Calculated properties

| Compound | Symmetry | Theory | Result |
|---|---|---|---|
| AgCu2F8Sr | I-4 | DFT (r2SCAN) | magnetic moment on the silver atom -0.28 μ_B |
| BaGa2PaBr8 | P2/m | r²SCAN+rVV10 | magnetic moment on the protactinium atom 0.96 μ_B |
| KTl2UTe4 | P2/m | r²SCAN+rVV10 | magnetic moment on the uranium atom 2.07 μ_B |
| BeKTe3Ti | P2_1/m | r²SCAN+rVV10 | magnetic moment on the titanium atom 0.91 μ_B |
| B4Fe5Y2 | Fmmm | DFT (r2SCAN) | magnetic moment on the yttrium atom -0.08 μ_B |
| RbBaPuCl6 | P-31c | r²SCAN+rVV10 | magnetic moment on the plutonium atom 4.71 μ_B |
| CuPuF5 | C2/c | DFT (r2SCAN) | magnetic moment on the copper atom -0.55 μ_B; magnetic moment on the plutonium atom 4.06 μ_B |
| NbNiO4 | I4_1md | r²SCAN+U | magnetic moment on the nickel atom 1.13 μ_B; magnetic moment on the niobium atom 0.03 μ_B |
| As2CeLaO8 | I-4m2 | r²SCAN+U | magnetic moment on the cerium atom 0.95 μ_B |
| BaCuLa2O5 | I4cm | r²SCAN+U | magnetic moment on the copper atom 0.63 μ_B |
| CoFe2Zr3 | Cmmm | DFT (r2SCAN) | magnetic moment on the iron atom 1.59 μ_B; magnetic moment on the cobalt atom 1.38 μ_B |
| Fe2PdPt | P4/mmm | DFT (r2SCAN) | magnetic moment on the iron atom 3.28 μ_B; magnetic moment on the palladium atom 0.38 μ_B; magnetic moment on the platinum atom 0.43 μ_B |
| Cs2IrO6Rb3 | C2/m | DFT (r2SCAN) | magnetic moment on the iridium atom 0.77 μ_B |
| Li4Pu3S8Zr | R-3m | DFT (r2SCAN) | magnetic moment on the plutonium atom 4.82 μ_B; magnetic moment on the zirconium atom 0.22 μ_B |
| Ac2N6NpPu | P2_1/c | DFT (r2SCAN) | magnetic moment on the neptunium atom -1.05 μ_B; magnetic moment on the plutonium atom 2.05 μ_B |
| Sc4Co3Pt | Pmmm | DFT (r2SCAN) | magnetic moment on the platinum atom 0.07 μ_B |
| Cd2MnO6Pu | R-3 | r²SCAN+U | magnetic moment on the manganese atom 2.85 μ_B; magnetic moment on the plutonium atom 3.45 μ_B; magnetic moment on the oxygen atom -0.04 μ_B |
| Al3FeHf2 | R-3m | DFT (r2SCAN) | magnetic moment on the hafnium atom -0.17 μ_B; magnetic moment on the iron atom 2.47 μ_B |
| Ba8In2Al | Immm | DFT (r2SCAN) | magnetic moment on the indium atom -0.06 μ_B; magnetic moment on the aluminum atom -0.04 μ_B |
| NiRh3Ga2 | P4/mmm | DFT (r2SCAN) | magnetic moment on the nickel atom 1.10 μ_B |
| Ca8InN4 | I4/m | DFT (r2SCAN) | magnetic moment on the indium atom 0.11 μ_B; magnetic moment on the nitrogen atom 0.03 μ_B |
| La2US5 | Pnma | DFT (r2SCAN) | magnetic moment on the uranium atom 1.88 μ_B |
| AgNiO6Pd2 | C2/m | r²SCAN+U | magnetic moment on the nickel atom 1.07 μ_B |
| Na2CaUTe4 | P2/m | r²SCAN+rVV10 | magnetic moment on the uranium atom 2.21 μ_B |